First-principles data

We ran r2SCAN+D3(BJ) on the (110) surface of MgSc5Ir4 in P4/mmm (8.9 Å film) and found that its specific surface energy is 2.03 J m-2.
When a (001)-oriented film of Au3Y2La3 (~11 Å thick, indexed on the ordered crystal's axes) is calculated with r2SCAN, the electronic density of states near the Fermi level (within about 0.2 eV) is 1.340 states/eV per atom.
We ran r2SCAN on RhPt12In3 in P4/mmm and found that its electronic density of states near the Fermi level (within about 0.4 eV) is 0.877 states/eV per atom.
We ran r2SCAN+rVV10 on Ge substituting for Ga (site 4 of 4) in HgGa4Sb4Se in R3m (1 in 16) and found that its calculated energy gap between occupied and unoccupied states is 0.000 eV.